{"formula": "tetragonal Ag2ZnSiO4", "sg": "I-4, #82", "xc": "r2SCAN", "electron mass (in the ab plane) [m_e]": 0.33, "electron mass (along c) [m_e]": 0.36}
{"formula": "tetragonal DyVO4", "sg": "I4_1/amd, #141", "xc": "r2SCAN", "electron mass (in the ab plane) [m_e]": 1.4, "electron mass (along c) [m_e]": 0.99}
{"formula": "tetragonal LaAgOS", "sg": "P4bm, #100", "xc": "r2SCAN", "electron mass (in the ab plane) [m_e]": 0.43, "electron mass (along c) [m_e]": 0.50}
{"formula": "monoclinic BaGeRuO5", "sg": "C2/c, #15", "xc": "r2SCAN", "electron mass (along c) [m_e]": 0.41, "electron mass (normal to the bc plane) [m_e]": 2.7, "electron mass (along b) [m_e]": 7.6}